amorphous SiO2 with 4.1 OH per nm², band of the O-H stretch of hydrogen-bonded OH bonded to Si (the lower in wavenumber of 2 such; one mode per cell) at the reacting site before the step O-H* + SiMe3(OEt) → O-SiMe2(OEt)* + CH4, 1.5 nm² cell by rev-vdW-DF2 (remark: such values missed their lab check in r2SCAN+rVV10; one small patch, and a learned potential made the glass) => harmonic vibrational wavenumber ν̃ 3288 1/cm
β-Si3N4(0001) with 6.0 NH2 and 6.0 NH per nm², band of the wag of NH2 bonded to Hf and Si (mixed with the twist of NH2 bonded to Hf and Si; the higher in wavenumber of 2 such; one mode per cell) at the reacting site after the step N-HfCl2(NH2)* + NH3 → N-HfCl(NH2)2* + HCl (earlier: HfCl4 binds at N-H and loses Cl as HCl, then NH3 replaces the grafted group's Cl with NH2, releasing HCl), 1.5 nm² cell by DFT (PBEsol) (remark: such values missed their lab check in r2SCAN+rVV10; the product may have lower forms) => harmonic vibrational wavenumber ν̃ 933 1/cm
bare Mo(110) surface, band of the up-and-down vibration of H bonded to three Mo (mixed with the in-plane vibration of H bonded to three Mo; one mode per cell) at the reacting site after the step C5H5* → C5H4* + H* (earlier: Cp is adsorbed alone), 1.1 nm² cell by DFT (PBEsol) (remark: such values missed their lab check in r2SCAN+rVV10; the product may have lower forms) => harmonic vibrational wavenumber ν̃ 1195 1/cm
bare p(2x2) Si(100) slab with buckled Si–Si dimers, band of the antisymmetric C-H stretch of CH3 bonded to N (the higher in wavenumber of 2 such; 9 modes per cell) at the reacting site after the step HfCp(NMe2)3 → Hf(C5H5)(NMe2)2* + NMe2*, 1.2 nm² cell by DFT (PBEsol) (remark: the product may have lower forms) => ω_harm (intensity-weighted mean) 2962 1/cm
cubic CaF2, H_i, charge +1, D2h symmetry, local vibrational mode: the 3rd highest of 3, a bend or wag of H across its bonds to F and F by RPBE at r2SCAN's lattice => ω_harm 1016 1/cm
bare Ru(0001) surface, band of the bend of CH bonded to two C and two Ru (mixed with the bend of CH bonded to two C and Ru; the higher in wavenumber of 2 such; one mode per cell) at the reacting site before the step C5H5* → C5H4* + H* (earlier: Cp is adsorbed alone), 1.0 nm² cell by rev-vdW-DF2 (remark: such values missed their lab check in r2SCAN+rVV10) => harmonic vibrational wavenumber ν̃ 875 1/cm
Ge(100)-(2×1), with one H on each dimer atom, band of the symmetric C-H stretch of CH3 bonded to C (one mode per cell) at the reacting site after the step Ge-H* + Hf(NEtMe)4 → Ge-NEtMe* + HfH(NEtMe)3, 1.3 nm² cell by rev-vdW-DF2 (remark: the product may have lower forms) => harmonic vibrational wavenumber ν̃ 2940 1/cm